Computed values

When the (010) facet of Hf<sub>2</sub>N<sub>2</sub>O [P2<sub>1</sub>/m, No. 11] (5.1 Å thick) is calculated with r2SCAN+rVV10, the surface formation energy is 2.41 J m⁻².
When the (110) facet of AgTeF<sub>6</sub> [Fm-3m, No. 225] (9.1 Å thick) is calculated with TM (remark: doubtful: it includes the strain energy of another functional's geometry), the surface formation energy is 0.25 J m⁻².
We ran HISS on the (100) facet of Ni<sub>3</sub>GeSe<sub>4</sub> [I-42m, No. 121] (8.1 Å thick) (remark: doubtful: it includes the strain energy of another functional's geometry) and found that its surface formation energy is 0.54 J m⁻².
We ran r²SCAN on the (11-20) facet of ordered Ga<sub>0.8</sub>Al<sub>0.2</sub>As<sub>0.6</sub>Sb<sub>0.4</sub> [R3m, No. 160] (8.3 Å thick) and found that its surface formation energy is 0.58 J m⁻².